Computed values

Ti6C [Cmmm], using the Ti6O cell parameters by PBEsol -> DOS within ~0.2 eV of E_F 0.804 states/eV per atom
La4O [Pm-3m], -2.4% biaxial strain in the (110) plane, other dimensions held by PET-OMat-S (machine-learned potential) -> E_strain 11.10 meV/atom, average in-plane normal stress (+ tensile, − compressive) -2.759 GPa
Ta4Rh4Ga2BiSb [I-4] by TASK -> computed E_gap 1.22 eV
Ti6HfNb2In3 [Cmmm] by PET-OMat-S (machine-learned potential) (remark: without LO-TO splitting) -> ω_max(Γ) 238 cm⁻¹
Pt3Sn4 [C2/m] by HSE06 -> volume 20.6 Å3/atom
Pd3Ag [R-3m] by HSE06 -> volume 15.5 Å3/atom
Mg2ScCu [F-43m] by HSE06 -> DOS within ~0.2 eV of E_F 0.512 states/eV per atom, average Fermi velocity 5.027 10⁵ m/s, G_VRH 32.97 GPa, Young's modulus E in the Hill approximation 82.89 GPa, c11 79.72 GPa, c12 45.49 GPa
VRuBi [F-43m] by M08-HX -> computed E_gap 3.30 eV
Ti3NbRu4 [P4/mmm] by r2SCAN -> formation enthalpy -0.70 eV atom⁻¹
Sn2TaSe4Te2 [P3m1] by r2SCAN+D3(BJ) -> volume 26.7 Å3/atom
Hf2N2Se [P6_3/mmc], under biaxial strain of +1.5% in the (0001) plane by LDA -> E_strain 7.351 meV/atom, average in-plane normal stress (+ tensile, − compressive) 5.409 GPa
RbPS2 [Cc] by PBEsol -> volume 30.0 Å3/atom
Au2Sn [I4/mcm] by HSE06 -> computed E_gap 0.00 eV
Ba2Nb2O7 [C2/m], +3% uniaxial strain along [010] by r2SCAN+D3(BJ) -> volume 20.3 Å3/atom
PtTa2S4Se2 [C2/m] by r2SCAN+D3(BJ) -> frequency of the lowest Γ-point optical mode (negative values denote imaginary frequencies) 59.93 cm⁻¹
Rh6ZnGaSn4 [P6/mmm] by PBEsol+DMFT -> max. long-lived d moment (PM state) 0.091 μB, largest instantaneous d-shell moment m_inst 1.169 μB, m*/m_band 1.136